[revPBE] Hf2N2S in P63/mmc: hole effective mass mh* harmonically averaged over directions = 0.426 m₀
[DFT-PBEsol] rhombohedral ordered GaP0.75As0.25 in R3m: hole effective mass mh* harmonically averaged over directions = 0.180 m₀
[GLLB-SC] triclinic Li2 O7 W2 in P-1, (001) biaxial strain, ε = +1% (remark: doubtful): hole effective mass mh* harmonically averaged over directions = 5.345 m₀
[GLLB-SC] orthorhombic ordered W0.25Mo0.75Te2 in Pmm2 (remark: doubtful): hole effective mass mh* harmonically averaged over directions = 0.638 m₀
[PBEsol+D3] monoclinic Cl1 Na1 O3 in P21/m: hole effective mass mh* harmonically averaged over directions = 2.352 m₀, Voigt–Reuss–Hill shear modulus = 16.84 GPa, E_VRH = 43.71 GPa, Voigt-Reuss-Hill Poisson ratio ν_VRH = 0.298, longitudinal wave speed cL in a polycrystal = 4.663 km/s; vs observed: Cl1 Na1 O3 (cubic, P213): shear modulus = 13.8 GPa (298 K, Hill average of single-crystal constants, ultrasonic pulse), Poisson's ratio = 0.271 (298 K, Hill average of single-crystal constants, ultrasonic pulse), longitudinal speed of sound = 4.209 km/s (298 K, Hill average of single-crystal constants, resonance)
[DFT-PBEsol] ZnLa2O4 in I4/mmm, +1.12% shear strain between [110] and [001] (remark: doubtful): hole effective mass mh* harmonically averaged over directions = 0.673 m₀
[revPBE] cubic Ge1 O8 Zr3 in P-43m (remark: doubtful): hole effective mass mh* harmonically averaged over directions = 2.819 m₀
[PBEsol+D3(BJ)] CaMgCd2Cl8 in P2/m, +1.12% shear strain between [010] and [100] (remark: doubtful): hole effective mass mh* harmonically averaged over directions = 1.557 m₀
[DFT-PBEsol] geikielite (MgTiO3) in R-3 (remark: doubtful): hole effective mass mh* harmonically averaged over directions = 2.474 m₀
[DFT-PBEsol] tetragonal ordered Mg0.5Zn0.5O in P-4m2, (001) biaxial strain, ε = +2.4%: hole effective mass mh* harmonically averaged over directions = 0.915 m₀, strain energy = 3.549 meV per atom, average in-plane stress (tensile positive) = 1.951 GPa
[r²SCAN+D3(BJ)] trigonal ordered In0.5Al0.5N in P3m1, (0001) biaxial strain, ε = +0.5%: hole effective mass mh* harmonically averaged over directions = 0.495 m₀, strain energy = 0.663 meV per atom, average in-plane stress (tensile positive) = 1.649 GPa
[DFT-PBEsol] defect chalcopyrite ZnGa2S4, (001) biaxial strain, ε = +1%: hole effective mass mh* harmonically averaged over directions = 0.433 m₀, strain energy = 0.724 meV per atom, average in-plane stress (tensile positive) = 0.657 GPa
[DFT-r2SCAN] rhombohedral O6 Pb4 Pt1 in R-3c (remark: doubtful): hole effective mass mh* harmonically averaged over directions = 0.862 m₀
[GLLB-SC] monoclinic ordered Cd0.5Zn0.5Te in Cm, (001) biaxial strain, ε = +1.5%: hole effective mass mh* harmonically averaged over directions = 0.255 m₀
[DFT (LDA)] NaMnAs in P4/nmm (remark: doubtful: the gap is so narrow that the bands may be inverted): hole effective mass mh* harmonically averaged over directions = 0.366 m₀
[GFN1-xTB (tight binding)] monoclinic B6 N5 P1 in Cm (remark: doubtful): hole effective mass mh* harmonically averaged over directions = 0.592 m₀
[PBE+D3(BJ)] orthorhombic ordered Mg0.5Zn0.5Te0.25Se0.75 in Fmm2, (001) biaxial strain, ε = +0.75%: hole effective mass mh* harmonically averaged over directions = 0.355 m₀
[DFT (LDA)] trigonal ordered AlTe0.25Se0.5S0.25 in P3m1: hole effective mass mh* harmonically averaged over directions = 0.307 m₀
[GLLB-SC] orthorhombic Be1 Br1 Cl1 in Pbam: hole effective mass mh* harmonically averaged over directions = 2.049 m₀
[DFT-PBE] LaBi2FeO6 in R3 (remark: doubtful): hole effective mass mh* harmonically averaged over directions = 2.074 m₀
[TPSS] Al2TeSe in R3m: hole effective mass mh* harmonically averaged over directions = 0.361 m₀
[DFT-r2SCAN] orthorhombic I1 In1 in Cmcm, [010] axis strained uniaxially by -1.6%: hole effective mass mh* harmonically averaged over directions = 0.264 m₀, strain energy = 0.837 meV per atom, axial stress under uniaxial loading (tensile positive) = -0.429 GPa
[revPBE] rhombohedral As1 I1 Lu1 Rb1 in R3m, under 4 GPa: hole effective mass mh* harmonically averaged over directions = 0.783 m₀
[DFT-PBEsol] trigonal ordered Mg0.25Cd0.25Zn0.5O in P3m1, (0001) biaxial strain, ε = -1.5%: hole effective mass mh* harmonically averaged over directions = 0.460 m₀, strain energy = 3.333 meV per atom, average in-plane stress (tensile positive) = -2.644 GPa